[PBE0-D3(BJ)] gas-phase reaction GaH2(OSiMe3) → GaH2 + OSiMe3: r(Ga-O), leaving ligand, reactant geometry = 1.771 Å, summed Wiberg-Mayer bond order to the departing ligand = 0.88, relaxed force constant (1/compliance constant) of the scissile bond = 373 N/m, net Bader charge on the leaving group in the reactant = -0.66 e, electronic dissociation energy to unrelaxed fragments = 465 kJ mol⁻¹
[PBE0-D3(BJ)] the gas-phase reaction GaBr3(OMe2) → GaBr3 + Me2O: r(Ga-O), leaving ligand, reactant geometry = 2.053 Å, summed Wiberg-Mayer bond order to the departing ligand = 0.35, relaxed force constant (1/compliance constant) of the scissile bond = 90 N/m, net Bader charge on the leaving group in the reactant = 0.07 e, electronic dissociation energy to unrelaxed fragments = 122 kJ mol⁻¹
[PBE0-D3(BJ)] gas-phase reaction Ga(dmap) → Ga + dmap, dmap: 1-dimethylamino-2-propoxo: r(Ga-O), leaving ligand, reactant geometry = 1.857 Å, r(Ga-N), leaving ligand, reactant geometry = 2.415 Å, summed Wiberg-Mayer bond order to the departing ligand = 1.14, net Bader charge on the leaving group in the reactant = -0.65 e, electronic dissociation energy to unrelaxed fragments = 453 kJ mol⁻¹
[PBE0-D3(BJ)] the gas-phase reaction GaMe2(OtBu) → GaMe2 + OtBu: r(Ga-O), leaving ligand, reactant geometry = 1.790 Å, summed Wiberg-Mayer bond order to the departing ligand = 0.87, relaxed force constant (1/compliance constant) of the scissile bond = 338 N/m, net Bader charge on the leaving group in the reactant = -0.66 e, electronic dissociation energy to unrelaxed fragments = 403 kJ mol⁻¹
[PBE0-D3(BJ)] gas-phase reaction GaCl(OH)2 → GaCl(OH) + OH: r(Ga-O), leaving ligand, reactant geometry = 1.755 Å, summed Wiberg-Mayer bond order to the departing ligand = 0.89, relaxed force constant (1/compliance constant) of the scissile bond = 412 N/m, net Bader charge on the leaving group in the reactant = -0.60 e, electronic dissociation energy to unrelaxed fragments = 422 kJ mol⁻¹
[PBE0-D3(BJ)] the gas-phase reaction GaCl2(acac) → GaCl2 + acac, acac: acetylacetonato: r(Ga-O), leaving ligand, reactant geometry = 1.886 Å, summed Wiberg-Mayer bond order to the departing ligand = 1.02, net Bader charge on the leaving group in the reactant = -0.61 e, electronic dissociation energy to unrelaxed fragments = 500 kJ mol⁻¹
[PBE0-D3(BJ)] gas-phase reaction GaMe3(OMe2) → GaMe3 + Me2O: r(Ga-O), leaving ligand, reactant geometry = 2.229 Å, summed Wiberg-Mayer bond order to the departing ligand = 0.27, relaxed force constant (1/compliance constant) of the scissile bond = 42 N/m, net Bader charge on the leaving group in the reactant = 0.04 e, electronic dissociation energy to unrelaxed fragments = 64 kJ mol⁻¹
[PBE0-D3(BJ)] the gas-phase reaction GaH3(thf) → GaH3 + THF, thf: tetrahydrofuran: r(Ga-O), leaving ligand, reactant geometry = 2.124 Å, summed Wiberg-Mayer bond order to the departing ligand = 0.33, relaxed force constant (1/compliance constant) of the scissile bond = 70 N/m, net Bader charge on the leaving group in the reactant = 0.06 e, electronic dissociation energy to unrelaxed fragments = 87 kJ mol⁻¹
[PBE0-D3(BJ)] the gas-phase reaction Ga(hfac) → Ga + hfac, hfac: hexafluoroacetylacetonato: r(Ga-O), leaving ligand, reactant geometry = 2.090 Å, summed Wiberg-Mayer bond order to the departing ligand = 0.90, net Bader charge on the leaving group in the reactant = -0.78 e, electronic dissociation energy to unrelaxed fragments = 483 kJ mol⁻¹